Calculated properties

DFT-r2SCAN predicts that Ge(SeO3)2 (P21/c) (at 600 K) has a third-order force as a percentage of the second-order force for classical thermal displacements of 19, a 100 × τ$_{4ph}$⁻¹/τ$_{total}$⁻¹ for heat-carrying modes of 12 and a percentage of lattice thermal conductivity from wave-like tunnelling of 9.
DFT-r2SCAN gives CdZn3O4 (P3m1) (at 300 K) a third-order force as a percentage of the second-order force for classical thermal displacements of 22, a 100 × τ$_{4ph}$⁻¹/τ$_{total}$⁻¹ for heat-carrying modes of 15 and a percentage of lattice thermal conductivity from wave-like tunnelling of 1.
r2SCAN+rVV10 gives Ba4TiP4 (P-43n) (at 600 K) a third-order force as a percentage of the second-order force for classical thermal displacements of 26, a 100 × τ$_{4ph}$⁻¹/τ$_{total}$⁻¹ for heat-carrying modes of 11 and a percentage of lattice thermal conductivity from wave-like tunnelling of 26.
DFT-r2SCAN predicts that α-quartz silica (300 K) has a third-order force as a percentage of the second-order force for classical thermal displacements of 12, a 100 × τ$_{4ph}$⁻¹/τ$_{total}$⁻¹ for heat-carrying modes of 26 and a percentage of lattice thermal conductivity from wave-like tunnelling of 6.
r2SCAN+U gives MnGaAlO$_4$ (Cmcm) (600 K) a third-order force as a percentage of the second-order force for classical thermal displacements of 23, a 100 × τ$_{4ph}$⁻¹/τ$_{total}$⁻¹ for heat-carrying modes of 11 and a percentage of lattice thermal conductivity from wave-like tunnelling of 8.
r2SCAN+U predicts that MgMnF6 (R-3) (at 600 K) has a third-order force as a percentage of the second-order force for classical thermal displacements of 23, a 100 × τ$_{4ph}$⁻¹/τ$_{total}$⁻¹ for heat-carrying modes of 24 and a percentage of lattice thermal conductivity from wave-like tunnelling of 14.
DFT-r2SCAN gives CaAl9ZrO15(BO3) (P63/m) (at 300 K) a third-order force as a percentage of the second-order force for classical thermal displacements of 11, a 100 × τ$_{4ph}$⁻¹/τ$_{total}$⁻¹ for heat-carrying modes of 4 and a percentage of lattice thermal conductivity from wave-like tunnelling of 16.
r2SCAN+rVV10 predicts that ordered Sr$_{0.2}$Ca$_{0.8}$Se (C2/m) (600 K) has a third-order force as a percentage of the second-order force for classical thermal displacements of 25, a 100 × τ$_{4ph}$⁻¹/τ$_{total}$⁻¹ for heat-carrying modes of 17 and a percentage of lattice thermal conductivity from wave-like tunnelling of 7.
DFT-r2SCAN predicts that titanite-type NaTiO(PO$_4$) (300 K) has a third-order force as a percentage of the second-order force for classical thermal displacements of 14, a 100 × τ$_{4ph}$⁻¹/τ$_{total}$⁻¹ for heat-carrying modes of 14 and a percentage of lattice thermal conductivity from wave-like tunnelling of 28.
DFT-r2SCAN predicts that ordered ZnTe$_{0.125}$Se$_{0.875}$ (F$\bar{4}$3m) (600 K) has a third-order force as a percentage of the second-order force for classical thermal displacements of 29 and a 100 × τ$_{4ph}$⁻¹/τ$_{total}$⁻¹ for heat-carrying modes of 25.
DFT-r2SCAN predicts that Y3AuS6 (P-1) (at 300 K) has a third-order force as a percentage of the second-order force for classical thermal displacements of 18, a 100 × τ$_{4ph}$⁻¹/τ$_{total}$⁻¹ for heat-carrying modes of 6 and a percentage of lattice thermal conductivity from wave-like tunnelling of 4.
DFT-r2SCAN gives AuSbO$_4$ (Cc) (300 K) a third-order force as a percentage of the second-order force for classical thermal displacements of 14, a 100 × τ$_{4ph}$⁻¹/τ$_{total}$⁻¹ for heat-carrying modes of 17 and a percentage of lattice thermal conductivity from wave-like tunnelling of 2.